Computed values

We ran PBEsol on Si: silicon with 3 O and 1 H added, in charge state +1, structure d46019 and found that its energy from the start is -0.90 eV.